Q: What does r2SCAN+rVV10 give for BaAgSb(0001) on a BaMg2Bi2(0001) substrate?
A: The work of interfacial separation is 1.05 J m-2, the shortest interatomic distance across the interface is 2.92 Å and the dipole-induced potential shift at the interface is -2.40 eV.

Q: What does r2SCAN+rVV10 give for Ba3V2O8(01-12) on an AlInP2(100) [zincblende (110)] substrate?
A: The work of interfacial separation is 1.32 J m-2, the shortest interatomic distance across the interface is 1.84 Å and the dipole-induced potential shift at the interface is -2.44 eV.

Q: What does r2SCAN+rVV10 give for BaMoO3(100) on a Ba2HfS4(001) substrate (remark: this method failed a lab check: work of separation)?
A: The work of interfacial separation is 0.89 J m-2.

Q: What does r2SCAN+rVV10 give for Ca3BiN(110) on a cubic CuI(110) substrate?
A: The work of interfacial separation is 0.46 J m-2, the shortest interatomic distance across the interface is 2.55 Å and the dipole-induced potential shift at the interface is -1.29 eV.

Q: What does r2SCAN+rVV10 give for Zn(0001) deposited on N-ended MoN(11−20) (δ-MoN structure)?
A: The work of separation (WoS) is 0.74 J m-2, the min(W_sep, 2γ_metal) is 0.74 J m-2, the contact angle θ is 73 degrees and the separation between the metal and substrate slabs is 2.02 Å.

Q: What does r2SCAN+rVV10 give for W(110) deposited on Sc2O3(110) (bixbyite structure) (remark: this method failed a lab check: a work of adhesion's change between two substrates)?
A: The work of separation (WoS) is 1.75 J m-2, the min(W_sep, 2γ_metal) is 1.75 J m-2 and the contact angle θ is 124 degrees.

Task: estimate the r2SCAN+rVV10 result for I-42d AgGaS2(101) on Pnma LaYO3(100).
Answer: work of interfacial separation 1.26 J m-2, shortest interatomic distance across the interface 1.84 Å and dipole-induced potential shift at the interface 1.83 eV

Q: What does r2SCAN+rVV10 give for TiS3(001) on a KI(100) substrate?
A: The work of interfacial separation is 0.23 J m-2, the shortest interatomic distance across the interface is 3.45 Å and the dipole-induced potential shift at the interface is 0.10 eV.

Q: What does r2SCAN+rVV10 give for K2PaF7(11-1) on a Cu2WS4(001) substrate?
A: The work of interfacial separation is 0.19 J m-2, the shortest interatomic distance across the interface is 3.10 Å and the dipole-induced potential shift at the interface is -0.10 eV.

Q: What does r2SCAN+rVV10 give for Imma Ca3GeO(110) on Cccm SrGa2Te4(010)?
A: The work of interfacial separation is 1.38 J m-2, the shortest interatomic distance across the interface is 2.90 Å and the dipole-induced potential shift at the interface is -0.34 eV.

Q: What does r2SCAN+rVV10 give for CuAu(101) deposited on RuSi(110) (caesium chloride structure)?
A: The work of separation (WoS) is 2.70 J m-2, the min(W_sep, 2γ_metal) is 2.70 J m-2 and the separation between the metal and substrate slabs is 2.19 Å.

Q: What does r2SCAN+rVV10 give for Sb(0001) on HfN(001) (rock salt structure)?
A: The work of separation (WoS) is 1.23 J m-2, the min(W_sep, 2γ_metal) is 0.60 J m-2, the contact angle θ is 0 degrees and the separation between the metal and substrate slabs is 2.81 Å.

Q: What does r2SCAN+rVV10 give for HfSiO4(100) on a SrZnO2(001) substrate?
A: The work of interfacial separation is 2.20 J m-2, the shortest interatomic distance across the interface is 2.22 Å and the dipole-induced potential shift at the interface is 2.72 eV.

Task: estimate the r2SCAN+rVV10 result for CoSn(10-10) on an AgGaSe2(110) substrate (remark: this method failed a lab check: work of separation).
Answer: work of interfacial separation 1.62 J m-2

Task: estimate the r2SCAN+rVV10 result for In6S7(101) on an As2Te3(100) substrate.
Answer: work of interfacial separation 0.31 J m-2, shortest interatomic distance across the interface 2.98 Å and dipole-induced potential shift at the interface 0.75 eV

Q: What does r2SCAN+rVV10 give for Mo(110) on MgGa2O4(001) (spinel structure) (remark: this method failed a lab check: a work of adhesion's change between two substrates)?
A: The work of separation (WoS) is 1.36 J m-2, the min(W_sep, 2γ_metal) is 1.36 J m-2 and the contact angle θ is 127 degrees.

Q: What does r2SCAN+rVV10 give for P-3m1 Pr2O2Se(01-11) on P4/nmm AgLaOS(103)?
A: The work of interfacial separation is 1.04 J m-2, the shortest interatomic distance across the interface is 2.39 Å and the dipole-induced potential shift at the interface is 0.01 eV.

Q: What does r2SCAN+rVV10 give for Nb(110) on a BaTiSi3O9(0001) substrate (remark: this method failed a lab check: work of separation)?
A: The work of interfacial separation is 2.25 J m-2.

Task: estimate the r2SCAN+rVV10 result for Na(110) deposited on ZrO2(001) (tetragonal zirconia structure) (remark: this method failed a lab check: a work of adhesion's change between two substrates).
Answer: work of separation (WoS) 0.77 J m-2, min(W_sep, 2γ_metal) 0.53 J m-2 and contact angle θ 0 degrees

Task: estimate the r2SCAN+rVV10 result for K(100) on a Ta3N5(110) substrate (remark: this method failed a lab check: work of separation).
Answer: work of interfacial separation 0.87 J m-2

Task: estimate the r2SCAN+rVV10 result for In(101) deposited on Hf-ended HfB2(0001) (aluminium diboride structure).
Answer: work of separation (WoS) 2.96 J m-2, min(W_sep, 2γ_metal) 1.03 J m-2, contact angle θ 0 degrees and separation between the metal and substrate slabs 2.49 Å

Q: What does r2SCAN+rVV10 give for Cmcm TiSi2(021) on P-6m2 NbN(10-10)?
A: The work of interfacial separation is 1.83 J m-2, the shortest interatomic distance across the interface is 1.76 Å and the contact potential is -0.85 eV.

Q: What does r2SCAN+rVV10 give for Ge(110) on a LiO(10-10) substrate?
A: The work of interfacial separation is 0.27 J m-2, the shortest interatomic distance across the interface is 2.00 Å and the dipole-induced potential shift at the interface is 1.77 eV.

Q: What does r2SCAN+rVV10 give for TaSe3(001) on a MoP(10-10) substrate?
A: The work of interfacial separation is 0.47 J m-2, the shortest interatomic distance across the interface is 2.36 Å and the contact potential is 0.17 eV.

Q: What does r2SCAN+rVV10 give for RhTe(10-11) on a Nb2C(100) substrate?
A: The work of interfacial separation is 3.22 J m-2, the shortest interatomic distance across the interface is 2.06 Å and the contact potential is 1.22 eV.

Task: estimate the r2SCAN+rVV10 result for Lu2O3(110) on a Gd2O3(110) substrate.
Answer: work of interfacial separation 3.13 J m-2, shortest interatomic distance across the interface 2.17 Å and dipole-induced potential shift at the interface 0.59 eV

Task: estimate the r2SCAN+rVV10 result for I4/mcm Ta2Ni(110) on I4/mmm WSi2(101).
Answer: work of interfacial separation 4.94 J m-2, shortest interatomic distance across the interface 2.46 Å and contact potential -1.15 eV

Task: estimate the r2SCAN+rVV10 result for Zr2Ni(110) on a La2Si2O7(001) substrate (remark: this method failed a lab check: work of separation).
Answer: work of interfacial separation 1.96 J m-2

Task: estimate the r2SCAN+rVV10 result for Ca4P2O(001) on a Cd2GeAs4(001) substrate.
Answer: work of interfacial separation 0.67 J m-2, shortest interatomic distance across the interface 2.34 Å and dipole-induced potential shift at the interface -1.25 eV

Q: What does r2SCAN+rVV10 give for NbRh3(100) on a PdS2(001) substrate (remark: this method failed a lab check: work of separation)?
A: The work of interfacial separation is 2.45 J m-2.

Q: What does r2SCAN+rVV10 give for Pca21 ZrO2(210) on Cm ScAl3N4(010) [wurtzite (11-20)]?
A: The work of interfacial separation is 2.00 J m-2, the shortest interatomic distance across the interface is 1.81 Å and the dipole-induced potential shift at the interface is 0.09 eV.

Task: estimate the r2SCAN+rVV10 result for CuPd(110) deposited on TiO2(001) (brookite structure) (remark: this method failed a lab check: a work of adhesion's change between two substrates).
Answer: work of separation (WoS) 1.20 J m-2, min(W_sep, 2γ_metal) 1.20 J m-2 and contact angle θ 113 degrees